First-principles data

| Formula | System | Functional | Remark | Work function of the bare surface [eV] |
|---|---|---|---|---|
| clean Al(111) | ordered monolayer of the carboxylic acid C9H18O2 (R-COOH → RCOO* + ½ H2, R = octyl), 2-molecule cell, 4.15 molecules/nm² | optB88-vdW on rev-vdW-DF2 geometries | not checked against measurements; noisy by about 0.05 eV | 4.21 |